Crystal, Space group, Method, Result
CsNa(ClO₄)₂, No. 160, DFT-HSE06, theoretical least direct gap 7.48 eV; density 2.79 g/cm³; energy above competing phases 94 meV/atom
cesium chromium zirconium nitride Cs₂CrZrN₄, No. 82, DFT-PBE, theoretical band gap 0.7 eV
lithium copper nickel fluoride LiCuNiF₅, No. 15, r²SCAN+U, volume 13 Å³ per atom
La₂Mn₂GeO₇, No. 113, DFT-r2SCAN, volume 14 Å³ per atom